crystal & symmetry & theory & weighted surface energy of the Wulff shape [J m-2] & Wulff area ratio A_{hkl}/A_total for the dominant form [%] & equilibrium morphology flatness & elongation of the equilibrium morphology & equilibrium crystal shape (ECS) sphericity Ψ & 5 nm particle formation energy [eV atom⁻¹] \\
\hline
CaBi2O4 & P4_2/mbc & r2SCAN & 0.48 & 46 & 1 & 1.34 & 0.91 & -1.756 \\